Computed values

Compound & Functional & Remark & Result \\
\hline
barium peroxide (001)/tetragonal barium titanate (210) heterojunction & r2SCAN+rVV10 with HSE06 band edges & - & valence-band edge of BaO$_2$ above that of BaTiO$_3$ 0.142 eV; conduction-band edge of BaO$_2$ above that of BaTiO$_3$ 0.714 eV \\
boron phosphide (100)/NaScO$_2$(10$\bar{1}$4) heterojunction & r2SCAN+rVV10 with HSE06 band edges & - & valence-band edge of BP above that of NaScO$_2$ 2.88 eV; conduction-band edge of BP above that of NaScO$_2$ -0.956 eV \\
NbRu(101)/thorium(111) interface & r2SCAN+rVV10 & - & work of separation 3.13 J/m2; closest atomic contact across the interface 2.72 Å; work function of NbRu minus that of Th 0.903 eV \\
silver(110)/bismuth orthosilicate (110) interface & r2SCAN+rVV10 & - & closest atomic contact across the interface 2.23 Å; interface dipole potential -0.139 eV \\
In$_{0.8125}$Ga$_{0.1875}$As$_{0.3125}$P$_{0.6875}$/In$_{0.6875}$Ga$_{0.3125}$As$_{0.5}$P$_{0.5}$, (001) orientation, at the in-plane lattice constant of InP & HSE06 + spin-orbit coupling & - & conduction-band edge of In$_{0.6875}$Ga$_{0.3125}$As$_{0.5}$P$_{0.5}$ above that of In$_{0.8125}$Ga$_{0.1875}$As$_{0.3125}$P$_{0.6875}$ -0.0497 eV; valence-band edge of In$_{0.8125}$Ga$_{0.1875}$As$_{0.3125}$P$_{0.6875}$ above that of In$_{0.6875}$Ga$_{0.3125}$As$_{0.5}$P$_{0.5}$ -0.102 eV; calculated band gap E$_g$ of In$_{0.8125}$Ga$_{0.1875}$As$_{0.3125}$P$_{0.6875}$ 1.10 eV; calculated band gap E$_g$ of In$_{0.6875}$Ga$_{0.3125}$As$_{0.5}$P$_{0.5}$ 0.945 eV \\
Ba$_2$ZnN$_2$(001)/NaInSe$_2$(10$\bar{1}$4) heterojunction & r2SCAN+rVV10 with HSE06 band edges & - & valence-band edge of Ba$_2$ZnN$_2$ above that of NaInSe$_2$ 1.36 eV; conduction-band edge of Ba$_2$ZnN$_2$ above that of NaInSe$_2$ 0.762 eV \\
R-3m RbLuS2(10-11) on Pmn21 Cu3AsS4(110) & r2SCAN+rVV10 & - & work of separation 0.539 J/m2; closest atomic contact across the interface 2.24 Å; interface dipole potential -1.53 eV \\
gallium(II) sulfide/gallium germanium telluride heterobilayer & r2SCAN+rVV10 & - & E$_b$ 12.4 meV/Å²; interlayer separation 3.75 Å; interface dipole energy -0.0104 eV \\
SRO(010)/neodymium oxybromide (001) interface & r2SCAN+rVV10 & this method failed a lab check: work of separation & work of separation 0.676 J/m2 \\
sodium(100)/yttrium platinum antimonide (100) interface & r2SCAN+rVV10 & this method failed a lab check: work of separation & work of separation 0.871 J/m2 \\
Fm-3m Pt(111) on Pnma SrZnO2(001) & r2SCAN+rVV10 & - & closest atomic contact across the interface 2.07 Å; interface dipole potential 1.84 eV \\
P41212 SiO2(001) on R-3c Al2O3(01-12) & r2SCAN+rVV10 & - & work of separation 3.22 J/m2; closest atomic contact across the interface 1.68 Å; interface dipole potential 2.08 eV \\